First-principles data

A substitutional B dopant (BSi) (site 2 of 4) in Si (P-1, #2) (1 of 32 replaced) was studied in DFT (PBE), where its calculated highest occupied to lowest unoccupied eigenvalue gap equals 0.000 eV.

A (110) film of Li (thickness ≈ 10 Å) was studied in RPBE, where its density of electronic states g(E) within roughly 0.2 eV on either side of the Fermi level equals 0.487 states/eV per atom.

The (010) surface of SnSi7 (Cmm2) (9.5 Å film, hydrogen-capped) was studied in PET-MAD-S 1.6 (machine-learned potential), where its excess energy per unit surface area vs. the bulk and free H2 molecules equals 0.456 J/m².

Within DFT (PBEsol), a neutral Ba vacancy in BaSrZrNbO6 (F-43m) (40-atom cell, from the pure elements) is found to have a formation energy E_f of 2.59 eV.

Within HSE06@PBE, a (0001)-oriented GaAlO3 surface (R-3, #148) (d_slab = 8.9 Å) is found to have a CBM depth below vacuum of 2.67 eV.

ordered Ga0.5Al0.5N (P3m1, #156) was studied in HSE06+D3(BJ), where its calculated largest E_g near the Fermi energy equals 4.231 eV and its calculated highest occupied to lowest unoccupied eigenvalue gap equals 4.231 eV.

Within PBE+D3(BJ), a Bi substitutional on Se (BiSe) in HfSSe (P3m1, #156) (25% Bi substitution) is found to have a length of lattice vector a of 3.600 Å, a lattice constant c of 6.237 Å, an average distance from the dopant site to its 3 nearest neighbors of 3.044 Å and a lattice volume change on a per-atom basis of 2.162 %.

Within PBE+D3(BJ), Ta3VSe8 (C2/m, #12) is found to have a mean interlayer spacing ⟨d⟩ of 6.306 Å.

IrCo2Ni (P21/m, #11) was studied in PET-OMat-S (machine-learned potential), where its bulk modulus B_0 equals 202 GPa.

Within DFT (PBEsol), a (010)-oriented TaNb2C3 surface (Immm, #71) (d_slab = 4.4 Å) is found to have a vacuum work function of 3.41 eV.

Within optB86b-vdW, V6Bi3Sb (R3m, #160) (remark: doubtful: it includes the strain energy of another functional's geometry) is found to have a ΔH_f of 0.08 eV per atom.

Sc3In2GaN6 (P3m1, #156) was studied in DFT (PBE), where its ΔH_f equals -0.85 eV per atom.

Within DFT (PBE), a neutral Ir vacancy in IrCo3Si4 (R3) (32-atom cell) is found to have a calculated highest occupied to lowest unoccupied eigenvalue gap of 0.000 eV.

Within HSE06 hybrid DFT, a (010)-oriented ordered Sc0.5Al0.5N surface (Pmmn, #59) (d_slab = 6.5 Å) is found to have a calculated E_g^dir of 2.474 eV.

Within DFT (PBEsol), a Ru substitutional on Re (RuRe) in ReSi (P213, #198) (1 of 16 replaced) is found to have a substitution energy of -0.65 eV.

β-ThCl4 was studied in DFT (PBEsol), where its calculated band-gap energy equals 3.72 eV.